LMBJ predicts that SrCaGeS4 [Fdd2, No. 43] has a calculated bandgap energy of 3.4 eV. PBEsol gives FePd2Ni5 [C2/m, No. 12] a net spin moment of 0.8 Bohr magnetons per atom. r2SCAN gives a (110) slab of Co7Pt3 [C2/m, No. 12] (t_film = 14.0 Å) an E_surf of 2.4 J/m2. r2SCAN predicts that Li substituting for Pd (4-fold site) in Ba2YPd3Sb4 [C222] (1 in 9) has a density of states N(E) averaged over approximately E_F ± 0.4 eV of 0.289 states/eV per atom.